First-principles data

GW (G0W0@PBE) predicts that hexagonal tungsten chromium selenide WCrSe4 (space group P-6m2) (strained +1.5% in shear between [1-100] and [0001]) has a calculated band-gap energy of 0.95 eV.
GGA-PBEsol predicts that ThAu (space group Cmcm) (+1.5% biaxial strain in the (001) plane, other dimensions held) has a density of states N(E) averaged over approximately E_F ± 0.2 eV of 1.098 states/eV per atom, a mean Fermi velocity ⟨v_F⟩ of 3.226 10⁵ m/s, an E(ε) − E(0) of 7.450 meV per atom and a mean in-plane stress σ_∥ (positive = tensile) of 3.099 GPa.